1. VCoAsO$_{6}$ (space group Cc, monoclinic): DFT (PBEsol) density 4.047 g/cm³, mean distance to the nearest neighbour 1.722 Å, lattice constant a 10.00 Å, lattice constant b 8.908 Å, lattice constant c 5.503 Å, β of the conventional cell 109.9 °
2. TaNbC$_{2}$ (space group P-6m2, hexagonal): DFT (PBE) density 9.392 g/cm³, mean distance to the nearest neighbour 2.139 Å, lattice constant a 3.705 Å, lattice constant c 4.431 Å, mean distance from the Ta site to its 4 nearest neighbours 2.158 Å
3. Ga$_{4}$Tl$_{4}$SSe$_{7}$ (space group Pm, monoclinic): rev-vdW-DF2 density 6.352 g/cm³, mean distance to the nearest neighbour 2.537 Å, lattice constant a 6.849 Å, lattice constant b 3.927 Å, lattice constant c 16.34 Å, β of the conventional cell 90.08 °
4. RuPdCoFe (space group Pmmm, orthorhombic): DFT (PBEsol) density 10.83 g/cm³, mean distance to the nearest neighbour 2.573 Å, lattice constant a 3.559 Å, lattice constant b 3.716 Å, lattice constant c 3.736 Å, mean distance from the Ru site to its 12 nearest neighbours 2.596 Å